{"formula": "GaN, layered hexagonal, buckling suppressed by constraint, cation-site dopants Zn (8.33%) and Ti (8.33%)", "case": "wz (0001) in-plane lattice, ε∥ = -2%, 1 SQS, Ga40Zn4Ti4N48", "xc": "HSE06 on r²SCAN+rVV10 geometries", "remark": "not checked against measurements", "energy relative to the wurtzite film [meV per formula unit]": 578.4}
{"formula": "zircon (ZrSiO4)", "case": "H-vacancy pair (H_i–v_O), defect charge -2, electron spin 1/2, point symmetry ~C1", "xc": "DD-PBE0 on HSE06 geometries", "net spin on all the H atoms [electrons]": 0.11, "net spin on all the O atoms [electrons]": 0.20, "net spin on all the Si atoms [electrons]": 0.07, "net spin on all the Zr atoms [electrons]": 0.62}
{"formula": "MoF5I + HI → MoF4I2 + HF (gas-phase protonolysis)", "xc": "PBE0-D3(BJ)//ωB97X-D3(BJ)", "remark": "the same calculation in ωB97M-V missed its lab check on activation energies", "activation enthalpy at 298 K (from separated reactants, singlet path) [kJ/mol]": 75.4}
{"formula": "CF4 adsorbed on the hydroxylated (0001) surface of wurtzite ZnO with 5.6 bridging OH per nm²", "case": "molecular adsorption, coverage 0.92 nm⁻²", "xc": "r²SCAN+rVV10", "remark": "not checked against measurements; the slab has an unscreened polarization field", "adsorption energy (negative if bound) [eV]": -0.32}
{"formula": "diamond cubic Si", "case": "Te-C pair (Te_Si–C_Si), charge +1, spin 1/2, about C3v symmetry, nucleus: C with 3 Si at 1.92 Å, part of the defect and with the most spin", "xc": "PBEsol on HSE06 geometries", "remark": "sensitive to the k-mesh", "net spin on the atom (in its Voronoi cell) [electrons]": 0.254}
{"formula": "amorphous In-Ga-Zn oxide (In:Ga:Zn = 2:3:1)", "case": "12 Zn atoms, defect-free, quenched sample 8", "xc": "r²SCAN", "remark": "not checked against measurements; a learned potential made the glass", "standard deviation over atoms of the initial-state Zn 1s shift [eV]": 0.32, "lowest initial-state Zn 1s binding-energy shift (relative to their mean) [eV]": -0.54, "highest initial-state Zn 1s binding-energy shift (relative to their mean) [eV]": 0.60}
{"formula": "non-crystalline In-Ga oxide of metal composition In:Ga = 2:1", "case": "In atom (bonded to 6 O at 2.05 to 2.56 Å), pristine structure from quench run 5", "xc": "LAK on r²SCAN geometries", "remark": "such values missed their lab check, which had only other elements; a learned potential made the glass", "quadrupole coupling C_Q of ¹¹⁵In [MHz]": 247}
{"formula": "aqueous cleavage of the Ge-Ge bond of Ge(OGeH3)3-GeH3 (a cluster model of germanium under its native oxide) by F⁻", "case": "3 added explicit waters, c(etchant) = 1 mol/L, along the associative path", "xc": "ωB97M-V/C-PCM//B3LYP-D4", "remark": "this method missed its lab check; rough, as its top isn't a saddle; ωB97M-V's barriers for Ge and SiGe are far above those from measured etch rates", "Gibbs energy barrier at 25 °C (largest rise from the reactants or any minimum reached first) [kJ/mol]": 129.6, "log10 of the Eyring rate per bond in s⁻¹ (25 °C, 1 mol/L of etchant)": -9.9}
{"formula": "β-Si3N4", "sg": "P63/m", "case": "Nb on Si's site, charge 0, spin 1/2, about Cs symmetry, nucleus: Si with 4 N at 1.71 to 1.76 Å, 3.0 Å from the atom with the most spin, mean of 2 alike", "xc": "PBEsol on HSE06 geometries", "remark": "the isotropic part lacks core polarization", "isotropic ²⁹Si hyperfine coupling a [MHz]": -19.8, "axial ²⁹Si hyperfine coupling b (A∥ = a + 2b) [MHz]": 0.68}
{"formula": "monoclinic ZrO2", "case": "N on the O site (N_O), O sublattice position coordinated by 3 Zr atoms, mean separation 2.09 Å, total spin magnetization 1 μB (charge state 0), 0 μB (charge state -1), metastable state of the -1 defect", "xc": "DD-r²SCAN + one-dimensional multiphonon theory with HSE06 coupling", "remark": "one charge is never the lowest (negative U); the host also self-traps holes; from an extrapolated curve; other routes probably dominate; such values missed their lab check badly, and real capture can be far faster", "direct multiphonon capture cross-section at 300 K (hole capture at charge -1) [cm²]": 6.8e-17}
{"formula": "antipolar Pbca phase of ZrO2 with Sc and W substituted on 6.25% and 3.12% of the cation sites, respectively", "case": "σ = 0, single SQS configuration, Zr29Sc2WO64", "xc": "PBEsol", "remark": "not checked against measurements", "energy relative to the polar Pca21 phase [meV per formula unit]": -9.5}
{"formula": "gas-phase reaction between RuOF4 and HI yielding the addition product Ru(OH)F4I", "xc": "PBE0-D3(BJ)//ωB97X-D3(BJ)", "remark": "not checked against measurements; spin-contaminated", "reaction enthalpy at 298 K [kJ/mol]": -67.5}